| Compound | Case | Functional | Remark | Result |
|---|---|---|---|---|
| amorphous phase of In-Ga-Zn-O with 10:1:1 cation stoichiometry | In atom (neighbours O at 2.08, 2.12, 2.13 and 2.25 Å; H at 1.76 Å; nearest metal In at 3.14 Å; 1.76 Å from the defect) at an O vacancy holding one H (charge +1; as H on metal; the missing O was bonded to 2 In and 1 Ga; nearest metals In at 1.8 Å, In at 2.2 Å, Ga at 2.8 Å, In at 3.2 Å and In at 3.6 Å) | LAK ΔSCF on r²SCAN geometries | not checked against measurements; a learned potential made the glass; without the cell's charged background, about 0.2 eV higher per unit of positive charge | In 3d chemical shift in binding energy, referenced to the average of all In sites in the defect-free film 0.36 eV |
| melt-quenched amorphous InGaZnO4 (quench rate 3 K/ps) | In atom (with a share of the trapped electrons; neighbours O at 2.14, 2.20, 2.21, 2.24 and 2.65 Å; nearest metal In at 2.67 Å; 5.9 Å from the defect) at interstitial H (charge -1; as a hydroxyl; nearest metals Ga at 2.4 Å, Zn at 2.4 Å, In at 2.5 Å, In at 2.8 Å and Ga at 3.3 Å) | LAK ΔSCF on r²SCAN geometries | not checked against measurements; a learned potential made the glass; it may ionize in a larger cell; metals trap two of the electrons, and in HSE06 such forms are almost never as stable as charge +1; includes a lasting rearrangement of the glass; without the cell's charged background, about 0.2 eV higher per unit of positive charge | In 3d chemical shift in binding energy, referenced to the average of all In sites in the defect-free film -0.75 eV |
| amorphous phase of In-Ga-Zn-O with 2:3:1 cation stoichiometry | In atom (with a share of the trapped electrons; neighbours O at 2.17, 2.31 and 2.47 Å; nearest metal Ga at 2.87 Å; 1.45 Å from the defect) at an O vacancy with one H 2.0 Å away (charge -1; as H on metal; the missing O was bonded to 1 In and 2 Ga; the metals nearest to the vacant site are In at 1.5 Å, Ga at 2.0 Å, Ga at 2.6 Å, Zn at 3.3 Å and Ga at 3.4 Å) | HSE06 ΔSCF on r²SCAN geometries | not checked against measurements; a learned potential made the glass; it may ionize in a larger cell; metals trap two of the electrons, and in HSE06 such forms are almost never as stable as charge +1; without the cell's charged background, about 0.2 eV higher per unit of positive charge | In 3d chemical shift in binding energy, referenced to the average of all In sites in the defect-free film -0.80 eV |
| amorphous In-Ga mixed oxide with a molar In-to-Ga ratio of 2:1 | In atom (with a share of the trapped electrons; neighbours O at 2.17, 2.19, 2.24 and 2.30 Å; nearest metal In at 2.86 Å; 5.88 Å from the defect) at interstitial H (charge -1; as a hydroxyl; nearest metals In at 2.6 Å, In at 2.6 Å, In at 2.8 Å, In at 2.9 Å and In at 3.3 Å) | LAK ΔSCF on r²SCAN geometries | not checked against measurements; a learned potential made the glass; metals trap two of the electrons, and in HSE06 such forms are almost never as stable as charge +1; without the cell's charged background, about 0.2 eV higher per unit of positive charge | In 3d chemical shift in binding energy, referenced to the average of all In sites in the defect-free film -0.41 eV |
| amorphous In-Ga-Zn oxide (In:Ga:Zn = 3:1:1) | In atom (neighbours O at 2.11, 2.12, 2.18, 2.19 and 2.45 Å; H at 1.85 Å; nearest metal Zn at 3.18 Å; 1.85 Å from the defect) at an O vacancy holding one H (charge -1; as H on metal; the missing O was bonded to 3 In and 1 Zn; nearest metals In at 2.0 Å, Zn at 2.2 Å, In at 2.3 Å, In at 2.3 Å and Ga at 3.0 Å) | HSE06 ΔSCF on r²SCAN geometries | not checked against measurements; a learned potential made the glass; it may ionize in a larger cell; metals trap two of the electrons, and in HSE06 such forms are almost never as stable as charge +1; includes a lasting rearrangement of the glass; without the cell's charged background, about 0.2 eV higher per unit of positive charge | In 3d chemical shift in binding energy, referenced to the average of all In sites in the defect-free film -0.27 eV |
| In2O3 in the amorphous state | In atom (neighbours O at 2.08, 2.09, 2.17, 2.20, 2.25 and 2.42 Å; nearest metal In at 3.07 Å; 2.6 Å from the defect) at interstitial H (charge +1; as a hydroxyl; nearest metals In at 2.5 Å, In at 2.6 Å, In at 2.7 Å, In at 2.8 Å and In at 2.9 Å) | r²SCAN ΔSCF | not checked against measurements; a learned potential made the glass; without the cell's charged background, about 0.2 eV higher per unit of positive charge | In 3d chemical shift in binding energy, referenced to the average of all In sites in the defect-free film 0.26 eV |
| amorphous phase of In-Ga-Zn-O with 4:1:1 cation stoichiometry | In atom (neighbours O at 2.07, 2.14, 2.14, 2.17 and 2.26 Å; nearest metal In at 3.25 Å; 2.89 Å from the defect) at interstitial H (charge +1; as a hydroxyl; nearest metals Ga at 2.7 Å, In at 2.7 Å, In at 2.8 Å, In at 2.9 Å and In at 3.0 Å) | r²SCAN ΔSCF | not checked against measurements; a learned potential made the glass; includes a lasting rearrangement of the glass; without the cell's charged background, about 0.2 eV higher per unit of positive charge | In 3d chemical shift in binding energy, referenced to the average of all In sites in the defect-free film 0.61 eV |
| amorphous In-Ga-Zn oxide (In:Ga:Zn = 3:2:1) | In atom (neighbours O at 2.07, 2.16, 2.18, 2.29, 2.30 and 2.33 Å; nearest metal In at 3.29 Å), defect-free, quenched sample 6 | HSE06 ΔSCF on r²SCAN geometries | not checked against measurements; a learned potential made the glass | In 3d chemical shift in binding energy, referenced to the average of all In sites in the defect-free film -0.10 eV |
| amorphous phase of In-Ga-Zn-O with 5:1:6 cation stoichiometry | In atom (neighbours O at 2.11, 2.16, 2.18, 2.18 and 2.37 Å; H at 1.83 Å; nearest metal Zn at 3.09 Å; 1.83 Å from the defect) at interstitial H (charge -1; as H on metal; nearest metals In at 1.8 Å, Ga at 2.2 Å, Zn at 2.6 Å, Zn at 2.7 Å and Ga at 2.9 Å) | LAK ΔSCF on r²SCAN geometries | not checked against measurements; a learned potential made the glass; usually not the lowest form at this charge; without the cell's charged background, about 0.2 eV higher per unit of positive charge | In 3d chemical shift in binding energy, referenced to the average of all In sites in the defect-free film -0.16 eV |
| amorphous In-Zn mixed oxide with a molar In-to-Zn ratio of 5:1 | metal with a share of the trapped electrons at an O vacancy (charge 0) | HSE06 ΔSCF on r²SCAN geometries | not checked against measurements; a learned potential made the glass; most sites may ionize in a larger cell; some sites aren't minima in HSE06; some sites include a lasting rearrangement of the glass | mean In 3d core-level binding-energy shift over 33 In sites (relative to the In mean in the defect-free film) -0.28 eV; In 3d CLS (min. of 33 In sites, site BE minus average In BE in the defect-free film) -0.82 eV; maximum ΔEB(In 3d) over 33 In-occupied sites, referenced to the mean for In in the defect-free film 0.40 eV; In 3d binding energy shift scatter (1σ, 33 sites where the selected atom is In) 0.33 eV; average In 3d chemical shift for indium bonded to 3 O (9 sites, relative to the mean indium binding energy in the defect-free film) -0.22 eV; average In 3d chemical shift for indium bonded to 4 O (17 sites, relative to the mean indium binding energy in the defect-free film) -0.26 eV |
| amorphous phase of In-Ga-Zn-O with 5:1:3 cation stoichiometry | In atom (with a share of the trapped electrons; neighbours O at 2.08, 2.12, 2.17 and 2.59 Å; nearest metal In at 3.03 Å; 1.7 Å from the defect) at an O vacancy (charge 0; the missing O was bonded to 2 In, 1 Ga and 1 Zn; nearest metals In at 1.7 Å, In at 1.9 Å, Zn at 2.6 Å, Ga at 3.2 Å and Ga at 3.3 Å) | HSE06 ΔSCF on r²SCAN geometries | not checked against measurements; a learned potential made the glass | In 3d chemical shift in binding energy, referenced to the average of all In sites in the defect-free film -0.25 eV |
| amorphous In-Ga mixed oxide with a molar In-to-Ga ratio of 3:1 | In atom (neighbours O at 2.16, 2.17, 2.20, 2.27, 2.33 and 2.33 Å; nearest metal In at 3.31 Å; 2.8 Å from the defect) at interstitial H (charge +1; as a hydroxyl; nearest metals In at 2.7 Å, In at 2.7 Å, In at 2.8 Å, Ga at 3.1 Å and In at 3.5 Å) | LAK ΔSCF on r²SCAN geometries | not checked against measurements; a learned potential made the glass; without the cell's charged background, about 0.2 eV higher per unit of positive charge | In 3d chemical shift in binding energy, referenced to the average of all In sites in the defect-free film 0.66 eV |
| amorphous In-Zn mixed oxide with a molar In-to-Zn ratio of 1:2 | In atom (with a share of the trapped electrons; neighbours O at 2.19, 2.20, 2.21, 2.26 and 2.28 Å; nearest metal Zn at 2.82 Å; 6.67 Å from the defect) at interstitial H (charge -1; as a hydroxyl; nearest metals Zn at 2.7 Å, In at 2.7 Å, Zn at 2.8 Å, Zn at 3.1 Å and Zn at 3.1 Å) | HSE06 ΔSCF on r²SCAN geometries | not checked against measurements; a learned potential made the glass; it may ionize in a larger cell; metals trap two of the electrons, and in HSE06 such forms are almost never as stable as charge +1; includes a lasting rearrangement of the glass; without the cell's charged background, about 0.2 eV higher per unit of positive charge | In 3d chemical shift in binding energy, referenced to the average of all In sites in the defect-free film -0.44 eV |
| amorphous In-Ga-Zn oxide (In:Ga:Zn = 2:1:3) | In atom (neighbours O at 2.07, 2.14, 2.14, 2.20, 2.23 and 2.62 Å; nearest metal Zn at 2.86 Å; 2.53 Å from the defect) at interstitial H (charge +1; as a hydroxyl; nearest metals Zn at 2.4 Å, In at 2.5 Å, Zn at 2.7 Å, In at 2.7 Å and Ga at 3.0 Å) | LAK ΔSCF on r²SCAN geometries | not checked against measurements; a learned potential made the glass; includes a lasting rearrangement of the glass; without the cell's charged background, about 0.2 eV higher per unit of positive charge | In 3d chemical shift in binding energy, referenced to the average of all In sites in the defect-free film 0.25 eV |
| amorphous phase of In-Ga-Zn-O with 3:1:2 cation stoichiometry | In atom (with a share of the trapped electrons; neighbours O at 2.15, 2.17, 2.23 and 2.23 Å; nearest metal In at 2.78 Å; 4.21 Å from the defect) at interstitial H (charge -1; as a hydroxyl; nearest metals Ga at 2.3 Å, Zn at 2.5 Å, In at 2.6 Å, In at 2.8 Å and Zn at 2.8 Å) | LAK ΔSCF on r²SCAN geometries | not checked against measurements; a learned potential made the glass; it may ionize in a larger cell; metals trap two of the electrons, and in HSE06 such forms are almost never as stable as charge +1; without the cell's charged background, about 0.2 eV higher per unit of positive charge | In 3d chemical shift in binding energy, referenced to the average of all In sites in the defect-free film -0.64 eV |
| amorphous phase of In-Ga-Zn-O with 1:4:1 cation stoichiometry | In atom (neighbours O at 2.05, 2.07, 2.12, 2.33 and 2.44 Å; nearest metal Zn at 3.07 Å), defect-free, quenched sample 7 | LAK ΔSCF on r²SCAN geometries | not checked against measurements; a learned potential made the glass | In 3d chemical shift in binding energy, referenced to the average of all In sites in the defect-free film 0.64 eV |
| amorphous In-Ga oxide (In:Ga = 1:1) | In atom (with a share of the trapped electrons; neighbours O at 2.03, 2.11 and 2.27 Å; nearest metal In at 2.73 Å; 4.74 Å from the defect) at interstitial H (charge -1; as a hydroxyl; nearest metals Ga at 2.4 Å, Ga at 2.6 Å, Ga at 2.6 Å, In at 2.7 Å and In at 3.4 Å) | r²SCAN ΔSCF | not checked against measurements; a learned potential made the glass; metals trap two of the electrons, and in HSE06 such forms are almost never as stable as charge +1; without the cell's charged background, about 0.2 eV higher per unit of positive charge | In 3d chemical shift in binding energy, referenced to the average of all In sites in the defect-free film -0.48 eV |
| amorphous In-Zn mixed oxide with a molar In-to-Zn ratio of 1:5 | In atom (with a share of the trapped electrons; neighbours O at 2.14, 2.17, 2.22 and 2.37 Å; nearest metal Zn at 2.55 Å; 3.0 Å from the defect) at an O vacancy holding one H (charge -1; as H on metal; the missing O was bonded to 4 Zn; nearest metals Zn at 1.9 Å, Zn at 1.9 Å, Zn at 2.0 Å, Zn at 2.5 Å and In at 3.0 Å) | r²SCAN ΔSCF | not checked against measurements; a learned potential made the glass; it may ionize in a larger cell; metals trap two of the electrons, and in HSE06 such forms are almost never as stable as charge +1; without the cell's charged background, about 0.2 eV higher per unit of positive charge | In 3d chemical shift in binding energy, referenced to the average of all In sites in the defect-free film -0.56 eV |
| amorphous In-Zn mixed oxide with a molar In-to-Zn ratio of 2:1 | In atom (neighbours O at 2.03, 2.06, 2.12 and 2.14 Å; nearest metal Zn at 3.16 Å), defect-free, quenched sample 5 | HSE06 ΔSCF on r²SCAN geometries | not checked against measurements; a learned potential made the glass | In 3d chemical shift in binding energy, referenced to the average of all In sites in the defect-free film 0.61 eV |
| amorphous Al2O3 on amorphous In3GaZn2O8 | In atom (bonded to 4 O at 2.01 to 2.18 Å; 2.3 Å from the defect's centre; 1.1 Å into the amorphous In3GaZn2O8 from the interface) at an O vacancy (charge +2; 0.6 Å into the amorphous In3GaZn2O8 from the interface) in a stack | r²SCAN ΔSCF on HSE06 geometries | atoms' shifts narrowly missed their lab check; one small model of the interface; includes a wider rearrangement of the stack; atoms move off their sites | In 3d binding energy shift with respect to the same atom without the defect 0.72 eV |